At the PBE0-D3(BJ)/SMD//B3LYP-D4 level, hydrolytic Si–O bond scission by H3O⁺ in aqueous acid for silicon oxynitride modeled as the Si(OSiH3)2(NH2)-OSiH3 cluster (3 additional explicit water molecules, 1 M etchant, associative mechanism) (remark: this method missed its lab check) shows a Gibbs energy of the reactant complex relative to the separated reactants (25 °C) of 1.2 kJ/mol, a Gibbs energy of the first transition state relative to the separated reactants (Si-O forms, 25 °C) of 22.0 kJ/mol, a Gibbs energy of the first intermediate relative to the separated reactants (adduct, 25 °C) of 5.9 kJ/mol, a Gibbs energy of the second transition state relative to the separated reactants (H transfer, 25 °C) of 11.9 kJ/mol, a Gibbs energy of the second intermediate relative to the separated reactants (adduct, 25 °C) of 8.2 kJ/mol and a Gibbs energy of the third intermediate relative to the separated reactants (adduct, 25 °C) of 17.0 kJ/mol. According to DLPNO-CCSD(T)/CBS//B3LYP-D4 plus ωB97M-V/SMD solvation, the SiH2(OH)-SiH2F + HO2⁻ reaction in water (Si–Si bond oxidation, silicon cluster model) (1 M etchant, +3 explicit H2O, multi-step oxidation) (remark: this method missed its lab check) has a Gibbs energy of the reactant complex relative to the separated reactants (25 °C) of -16.0 kJ/mol, a Gibbs energy of the first transition state relative to the separated reactants (Si-O forms and 2 H transfers, 25 °C) of 13.4 kJ/mol, a Gibbs energy of the intermediate relative to the separated reactants (with the bond whole, 25 °C) of -30.3 kJ/mol, a Gibbs energy of the second transition state relative to the separated reactants (Si-O forms, Si-Si breaks, O-O breaks and 3 H transfers, 25 °C) of -14.0 kJ/mol and a Gibbs energy of the product complex relative to the separated reactants (25 °C) of -604.2 kJ/mol. According to r2SCAN-D4/SMD//B3LYP-D4, the H2NCH2CH2NH2-assisted aqueous reaction Si(NH2)2(OH)-NHSiH3 + H2O (Si–N cleavage, silicon nitride cluster model) (3 additional explicit water molecules, 1 M etchant, associative mechanism) (remark: this method missed its lab check) has a Gibbs energy of the reactant complex relative to the separated reactants (25 °C) of 6.4 kJ/mol, a Gibbs energy of the first transition state relative to the separated reactants (Si-O forms and H transfer, 25 °C) of 44.7 kJ/mol, a Gibbs energy of the first intermediate relative to the separated reactants (adduct, 25 °C) of 35.9 kJ/mol, a Gibbs energy of the second transition state relative to the separated reactants (H transfer, 25 °C) of 47.5 kJ/mol, a Gibbs energy of the second intermediate relative to the separated reactants (adduct, 25 °C) of -4.4 kJ/mol and a Gibbs energy of the third transition state relative to the separated reactants (2 H transfers, 25 °C) of 36.6 kJ/mol. At the PBE0-D3(BJ)/SMD//B3LYP-D4 level, the aqueous cleavage of the Si-Si bond of Si(SiH3)(OH)2-SiH3 (a cluster model of silicon) by HF (3 further explicit waters, etchant at 1 mol/L, associative path) (remark: this method missed its lab check) shows a Gibbs energy of the reactant complex relative to the separated reactants (25 °C) of 15.3 kJ/mol, a Gibbs energy of the first transition state relative to the separated reactants (Si-F forms and 2 H transfers, 25 °C) of 56.4 kJ/mol, a Gibbs energy of the intermediate relative to the separated reactants (adduct, 25 °C) of 38.6 kJ/mol, a Gibbs energy of the second transition state relative to the separated reactants (Si-Si breaks and 2 H transfers, 25 °C) of 73.2 kJ/mol and a Gibbs energy of the product complex relative to the separated reactants (25 °C) of -93.4 kJ/mol. At the LC-ωPBE-D3(BJ)/SMD//B3LYP-D4 level, Si-C bond breaking by HF in the water-solvated Si(OH)F2-CH3 cluster model of a low-permittivity organosilicate (3 additional explicit water molecules, 1 M etchant, associative mechanism) (remark: this method missed its lab check) shows a Gibbs energy of the reactant complex relative to the separated reactants (25 °C) of 23.9 kJ/mol, a Gibbs energy of the first transition state relative to the separated reactants (Si-F forms and 2 H transfers, 25 °C) of 58.0 kJ/mol, a Gibbs energy of the intermediate relative to the separated reactants (adduct, 25 °C) of 30.4 kJ/mol, a Gibbs energy of the second transition state relative to the separated reactants (Si-C breaks and 2 H transfers, 25 °C) of 148.2 kJ/mol and a Gibbs energy of the product complex relative to the separated reactants (25 °C) of -55.4 kJ/mol. At the ωB97M-V/C-PCM//B3LYP-D4 level, the reaction of the OH⁻ ion with Ge(SiH3)2F-H (a cluster model of SiGe) in water that breaks the Ge-H bond (3 additional explicit water molecules, 1 M etchant, associative mechanism) (remark: this method missed its lab check) shows a Gibbs energy of the reactant complex relative to the separated reactants (25 °C) of 26.5 kJ/mol, a Gibbs energy of the intermediate relative to the separated reactants (adduct, 25 °C) of -14.9 kJ/mol, a Gibbs energy of the second transition state relative to the separated reactants (Ge-H breaks and 2 H transfers, 25 °C) of 85.1 kJ/mol and a Gibbs energy of the product complex relative to the separated reactants (25 °C) of -31.5 kJ/mol. At the ωB97M-V/SMD//B3LYP-D4 level, the aqueous oxidation of the Ge-Ge bond of GeH3-GeH3 (a cluster model of germanium) by H2O2 (3 additional explicit water molecules, 1 M etchant, single-step oxidation) (remark: this method missed its lab check) shows a Gibbs energy of the reactant complex relative to the separated reactants (25 °C) of 28.9 kJ/mol and a Gibbs energy of the product complex relative to the separated reactants (25 °C) of -331.2 kJ/mol. According to PBE0-D3(BJ)/SMD//B3LYP-D4, Ge-Ge bond cleavage in Ge(GeH3)F2-GeH3 (a cluster model of germanium) by HF2⁻ in aqueous solution (3 additional explicit water molecules, 1 M etchant, associative mechanism) (remark: this method missed its lab check) has a Gibbs energy of the reactant complex relative to the separated reactants (25 °C) of 25.2 kJ/mol, a Gibbs energy of the first intermediate relative to the separated reactants (adduct, 25 °C) of 22.1 kJ/mol, a Gibbs energy of the second intermediate relative to the separated reactants (with the bond broken and a new group on the center, 25 °C) of 120.6 kJ/mol, a Gibbs energy of the third transition state relative to the separated reactants (2 H transfers, 25 °C) of 120.7 kJ/mol and a Gibbs energy of the product complex relative to the separated reactants (25 °C) of 12.0 kJ/mol. According to r2SCAN-D4/SMD//B3LYP-D4, the aqueous cleavage of the Ge-Si bond of Ge(GeH3)2(OH)-SiH3 (a cluster model of SiGe) by water (3 further explicit waters, in pure water, direct path with no adduct) (remark: this method missed its lab check) has a Gibbs energy of the reactant complex relative to the separated reactants (25 °C) of 12.0 kJ/mol, a Gibbs energy of the transition state relative to the separated reactants (Ge-O forms, Ge-Si breaks and H transfer, 25 °C) of 162.8 kJ/mol and a Gibbs energy of the product complex relative to the separated reactants (25 °C) of 3.8 kJ/mol. According to PBE0-D3(BJ)/SMD//B3LYP-D4, Si-H cleavage by H2O(l) in SiH(SiH3)2-H (cluster model for Si) (in neat water with 2 additional explicit waters, direct route without adduct formation) (remark: this method missed its lab check) has a Gibbs energy of the reactant complex relative to the separated reactants (25 °C) of 25.1 kJ/mol, a Gibbs energy of the transition state relative to the separated reactants (Si-O forms, Si-H breaks and 3 H transfers, 25 °C) of 130.4 kJ/mol and a Gibbs energy of the product complex relative to the separated reactants (25 °C) of -22.7 kJ/mol. According to LC-ωPBE-D3(BJ)/SMD//B3LYP-D4, acid attack by aqueous H3O⁺ on the silicon nitride model cluster Si(NH2)3-NHSiF3 with hydrolysis of its Si–N bond (3 additional explicit water molecules, 1 M etchant, associative mechanism) (remark: this method missed its lab check) has a Gibbs energy of the reactant complex relative to the separated reactants (25 °C) of -18.4 kJ/mol, a Gibbs energy of the first intermediate relative to the separated reactants (adduct, 25 °C) of -24.7 kJ/mol, a Gibbs energy of the second transition state relative to the separated reactants (3 H transfers, 25 °C) of -9.0 kJ/mol, a Gibbs energy of the second intermediate relative to the separated reactants (adduct, 25 °C) of -70.4 kJ/mol, a Gibbs energy of the third transition state relative to the separated reactants (Si-O forms, 25 °C) of -20.8 kJ/mol and a Gibbs energy of the third intermediate relative to the separated reactants (adduct, 25 °C) of -36.8 kJ/mol. According to DLPNO-CCSD(T)/CBS//B3LYP-D4 plus ωB97M-V/SMD solvation, the aqueous cleavage of the Si-H bond of Si(SiH3)F2-H (a cluster model of silicon) by HF (3 further explicit waters, etchant at 1 mol/L, associative path) (remark: this method missed its lab check) has a Gibbs energy of the reactant complex relative to the separated reactants (25 °C) of 25.0 kJ/mol, a Gibbs energy of the first transition state relative to the separated reactants (Si-F forms and H transfer, 25 °C) of 29.4 kJ/mol, a Gibbs energy of the intermediate relative to the separated reactants (adduct, 25 °C) of 22.6 kJ/mol, a Gibbs energy of the second transition state relative to the separated reactants (Si-H breaks and H transfer, 25 °C) of 58.6 kJ/mol and a Gibbs energy of the product complex relative to the separated reactants (25 °C) of -65.0 kJ/mol.